## cubic double perovskite MgSr2TeO6 [No. 225]
DFT (r2SCAN) results
pressure derivative of the band gap: 62.7 meV/GPa
calculated volumetric deformation potential of the energy gap: -8.53 eV
calculated dE_g^dir/d ln V: -8.53 eV
incompressibility K: 136 GPa

## trigonal BaMoAs2O8 [No. 147]
r2SCAN+U results
elastic modulus c15: 2.7 GPa

## tetragonal AlPd6Mn [No. 123]
DFT (r2SCAN) results
wavelength at the reflectance minimum: 650 nm
dip reflectance: 57 %

## KBr2Cl [Cm]
r2SCAN+rVV10 results
conduction-band effective mass at 14° from [101]: 0.40 m_e
effective mass of electrons along the crystallographic b axis: 3.5 m_e
conduction-band effective mass at 16° from [10−1]: 12 m_e

## orthorhombic NiN3O9 [No. 46]
r2SCAN+U results
ρ × λ (worst axis): 135 ×10⁻¹⁶ Ω m²
spin polarization of the current: 100 %

## hexagonal SnAuGd [No. 186]
DFT (r2SCAN) results
elastic modulus c11: 158 GPa
elastic modulus c12: 78.8 GPa
elastic modulus c13: 47.4 GPa
elastic modulus c33: 115 GPa
elastic modulus c44: 54.8 GPa

## orthorhombic TcPuPH2 [No. 63]
DFT (r2SCAN) results
on-site magnetic moment m_Pu: 4.21 μ_B
on-site magnetic moment m_Tc: -0.10 μ_B
on-site magnetic moment m_P: -0.09 μ_B

## tetragonal In5NiTi [No. 123]
DFT (r2SCAN) results
Ti 3d partial density of states at the Fermi level per eV per Ti atom: 0.82
Ni 3d partial density of states at the Fermi level per eV per Ni atom: 0.33
In 5s partial density of states at the Fermi level per eV per In atom: 0.059
In 5p partial density of states at the Fermi level per eV per In atom: 0.15

## Sc2GeSe [R-3m]
DFT (r2SCAN) results
ε2 at 0.5 eV excluding the intraband (Drude) term: 11
ε2 at 0.75 eV excluding the intraband (Drude) term: 15
ε2 at 1 eV excluding the intraband (Drude) term: 13
ε2 at 1.25 eV excluding the intraband (Drude) term: 17
ε2 at 1.5 eV excluding the intraband (Drude) term: 17
ε2 at 2 eV excluding the intraband (Drude) term: 14

## orthorhombic AuKS [No. 63]
r2SCAN+rVV10 shifted to the HSE06 gap results
static index of refraction (electronic only): 2.21
clamped-ion dielectric permittivity ε(∞): 4.88
refractive index at 589 nm: 2.33
birefringence in the long-wavelength limit: 0.400
double refraction for 589 nm light: 0.473
Abbe's number: 14

## triclinic C12H11NO4 [No. 2]
hybrid DFT (HSE06) results
calculated E_gap: 3.92 eV

## orthorhombic Cu2Bi5Rb3S10 [No. 58]
r2SCAN+rVV10 results
calculated direct band gap with SOC: 0.36 eV

## trigonal Np2BiTl3O9 [No. 164]
DFT (r2SCAN) results
E_above_hull: 34 meV/atom
cohesive energy: 4.95 eV per atom
mass density: 9.79 g/cc
ΔHf (incl. SOC): -2.053 eV per atom

## Ce5Y3N8 [R-3m]
DFT (r2SCAN) results
volume per atom: 15.8 Å^3/atom

## triclinic ZnNi8P2 [No. 2]
DFT (r2SCAN) results
ε2 at 0.5 eV excluding the intraband (Drude) term: 83
ε2 at 0.75 eV excluding the intraband (Drude) term: 59
ε2 at 1 eV excluding the intraband (Drude) term: 44
ε2 at 1.25 eV excluding the intraband (Drude) term: 32
ε2 at 1.5 eV excluding the intraband (Drude) term: 26
ε2 at 2 eV excluding the intraband (Drude) term: 17

## MnNi2P [Pnma]
DFT (r2SCAN) results
net magnetization: 0.00 μ_B/atom

## tetragonal Pa2BaLi2O7 [No. 139]
hybrid DFT (HSE06) results
calculated E_gap: 5.03 eV

## tetragonal WTi2Zr [No. 123]
DFT (r2SCAN) results
DOS at the Fermi level (SOC included): 1.60 per eV per atom
cohesive energy with SOC: 5.54 eV per atom

## FeGa2Cl6 [C2/c]
r2SCAN+U+rVV10 results
VBM-referenced center of mass of the occupied Cl 3p partial DOS: -3.16 eV

## NbRuRhIr [Pmmm]
DFT (r2SCAN) results
ε2 at 0.5 eV excluding the intraband (Drude) term: 52
ε2 at 0.75 eV excluding the intraband (Drude) term: 39
ε2 at 1 eV excluding the intraband (Drude) term: 34
ε2 at 1.25 eV excluding the intraband (Drude) term: 40
ε2 at 1.5 eV excluding the intraband (Drude) term: 34
ε2 at 2 eV excluding the intraband (Drude) term: 40

## tetragonal Ga2Nb5As [No. 140]
DFT (r2SCAN) results
Vzz(Ga): 4.06 ×10²¹ V/m²
electric field gradient asymmetry η at the gallium nucleus: 0.79
Ga NQCC (absolute value): 16.8 MHz
frequency of the uppermost Ga NQR line: 9.22 MHz
Vzz(As): 5.35 ×10²¹ V/m²
electric field gradient asymmetry η at the arsenic nucleus: 0.00

## orthorhombic Li5VO9P2 [No. 72]
r2SCAN+U results
site-averaged V spin moment (incl. induced contributions): 2 μ_B

## orthorhombic AgRb2Br3Cl [No. 38]
r2SCAN+rVV10 results
volume per atom: 35.3 Å^3/atom

## monoclinic AlKP2S7 [No. 5]
DFT (r2SCAN) results
Al NQCC (absolute value): 2.56 MHz
frequency of the uppermost Al NQR line: 0.752 MHz
Vzz(P): 3.21 ×10²¹ V/m²
electric field gradient asymmetry η at the phosphorus nucleus: 0.17